Simulation summary

formula  method  remark  activation enthalpy at 298 K (from separated reactants, singlet path) [kJ/mol]
gas-phase oxidative addition IrCp + NH3 → IrH(NH2)Cp  ωB97M-V//ωB97X-D3(BJ)  this method missed its lab check on activation energies; strong spin-orbit coupling is left out  -70.7